Calculated properties

According to r2SCAN, the (011) surface of HfZnSi (space group Pnma) has a work function φ of 4.57 eV.
According to r2SCAN, the (11-22) surface of Ni3YB2 (space group P6/mmm, no. 191) (non-spin-polarized) has a work function φ of 3.65 eV.
At the r2SCAN level, the (1 3 1) surface of AlGa2Mn3 (space group Cmmm, no. 65) shows a work function φ of 4.58 eV.
According to r2SCAN, the (310) surface of Mo3PtN (space group Pm-3m) has a work function φ of 4.15 eV.